Calculated properties

Crystal, System, Method, Remark, Binding energy (positive if bound) relative to a free H atom and a free OH radical (charge +2 before and after) [eV], Binding energy (positive if bound) relative to a free H atom and a free OH radical (charge 0 before and after) [eV], Binding energy (positive if bound) relative to a free H atom and a free OH radical (Fermi level at the VBM of Si) [eV], Binding energy (positive if bound) relative to a free H atom and a free OH radical (Fermi level at mid-gap of Si) [eV], Binding energy (positive if bound) relative to a free H atom and a free OH radical (Fermi level at the CBM of Si) [eV]
O vacancy with added H and OH near the interface of SiO2 on Si(001) (model 3), "d_int = 0.4 Å (in a-SiO₂, from interface #1)", HSE, one site in one model; a lower structure may be missing; its depth differs with its charge; not checked against measurements, 7.59, 6.40, 6.40, 6.40, 6.40